- Cl4 Hf1 (P2/c), uniaxial strain ∥ [100]: +2%: PBE+D3(BJ) strain energy 0.236 meV atom⁻¹, uniaxial tensile stress (negative in compression) 0.227 GPa
- Ca3 O1 Si1 (Imma), under biaxial strain of +2% in the (001) plane, other dimensions fixed: PET-OMAD-S (machine-learned potential) strain energy 7.577 meV atom⁻¹, mean in-plane stress (negative in compression) 2.859 GPa
- ordered Ta$_{0.5}$Nb$_{0.5}$Co$_3$ (P4/mmm), under biaxial strain of +2.4% in the (100) plane, other dimensions fixed: SevenNet-0 (machine-learned potential) strain energy 18.50 meV atom⁻¹, mean in-plane stress (negative in compression) 9.521 GPa
- KCoNiIn9 (P-6m2), +2.4% biaxial strain in the (10-10) plane: PET-MAD-S 1.6 (machine-learned potential) strain energy 7.039 meV atom⁻¹, mean in-plane stress (negative in compression) 1.916 GPa
- Ir1 K1 La1 O4 (I4mm), +1.5% biaxial strain parallel to (110): SevenNet-l3i5 (machine-learned potential) strain energy 3.638 meV atom⁻¹, mean in-plane stress (negative in compression) 2.679 GPa
- RbKCl2 (P4/mmm), +1.5% uniaxial strain along [100]: PBE+D3(BJ) strain energy 0.334 meV atom⁻¹, uniaxial tensile stress (negative in compression) 0.254 GPa
- In3PAsSb (Cm), +1.5% biaxial strain in the (001) plane: PET-MAD-S 1.6 (machine-learned potential) strain energy 3.369 meV atom⁻¹, mean in-plane stress (negative in compression) 1.199 GPa
- ordered CdS$_{0.25}$Se$_{0.5}$Te$_{0.25}$ (Cm), uniaxial strain ∥ [010]: -2%: PET-MAD-S 1.6 (machine-learned potential) strain energy 1.603 meV atom⁻¹, uniaxial tensile stress (negative in compression) -0.871 GPa
- Ge2 Hf1 N4 (Pm), +4.5% biaxial strain parallel to (010): PET-OMAD-S (machine-learned potential) strain energy 51.43 meV atom⁻¹, mean in-plane stress (negative in compression) 12.88 GPa
- Li1 S2 Sc1 (R$\bar{3}$m), -3% biaxial strain parallel to (0001): r²SCAN strain energy 17.25 meV atom⁻¹, mean in-plane stress (negative in compression) -5.382 GPa
- Ga4 In2 S3 Se3, free-standing 2D crystal, +3% uniaxial strain along the shortest lattice vector: MACE-MPA-0 (machine-learned potential) strain energy 5.173 meV atom⁻¹, uniaxial stress (tension positive) 1.680 N/m
- Na2 O3 Te1 (Pma2), uniaxial ε_[100] = +1.5%, ε$_⊥$ = 0: PET-OMAD-S (machine-learned potential) strain energy 1.011 meV atom⁻¹, uniaxial tensile stress (negative in compression) 1.374 GPa
- wurtzite CuCl (P63mc), +1% biaxial strain in the (0001) plane: GFN1-xTB (tight binding) strain energy 0.959 meV atom⁻¹, mean in-plane stress (negative in compression) 0.734 GPa
- Mo2 Pd1 Pt3 (Pmm2), -1% biaxial strain parallel to (001): PET-MAD-S 1.6 (machine-learned potential) strain energy 4.532 meV atom⁻¹, mean in-plane stress (negative in compression) -4.870 GPa
- m-HfO$_2$, uniaxial ε_[100] = +3%, ε$_⊥$ = 0: SevenNet-l3i5 (machine-learned potential) strain energy 10.73 meV atom⁻¹, uniaxial tensile stress (negative in compression) 9.782 GPa
- Ba1 Li4 N2 (I4$_1$/amd), -0.5% biaxial strain parallel to (110): PET-OMat-S (machine-learned potential) strain energy 0.235 meV atom⁻¹, mean in-plane stress (negative in compression) -0.476 GPa
- Zr3WGe3Si5 (P2), +4.5% shear strain between [010] and [100]: CHGNet 0.3.0 (machine-learned potential) strain energy -7.265 meV atom⁻¹, tangential stress 0.056 GPa
- In2GaSb3 (P3m1), +2% biaxial strain in the (0001) plane: GGA-PBEsol strain energy 6.966 meV atom⁻¹, mean in-plane stress (negative in compression) 1.699 GPa
- Mo1 Re1 S2 Te2 (P3m1), under biaxial strain of -4.5% in the (0001) plane, other dimensions fixed: PBE+D3(BJ) (remark: doubtful) strain energy 55.27 meV atom⁻¹
- BiVC2 (P63mc), -1.2% biaxial strain in the (0001) plane: SevenNet-0+D3(BJ) (machine-learned potential) (remark: doubtful: it relaxed to a cell whose proportions differ from the given one's by over 8%) strain energy 2.064 meV atom⁻¹, mean in-plane stress (negative in compression) -1.918 GPa
- Ba2 Fe1 Nb1 O6 (P4/mmm), uniaxial strain ∥ [001]: +2.4%: PET-OMat-S (machine-learned potential) (remark: not the ground state) strain energy 3.571 meV atom⁻¹, uniaxial tensile stress (negative in compression) 3.303 GPa
- wurtzite CdS (P63mc), +2% uniaxial strain along [11-20]: Stillinger-Weber (force field) strain energy 3.149 meV atom⁻¹, uniaxial tensile stress (negative in compression) 2.018 GPa
- Ga2Al4As3Sb3 (Cm), +4.5% shear strain between [100] and [010]: MACE-MPA-0 (machine-learned potential) strain energy 6.315 meV atom⁻¹, tangential stress 1.694 GPa
- S2 Zr1, free-standing 2D crystal, uniaxial strain ε$_{yy}$ = +1.2%, y in-plane and ⊥ shortest lattice vector: GGA-PBEsol strain energy 1.217 meV atom⁻¹, uniaxial stress (tension positive) 0.895 N/m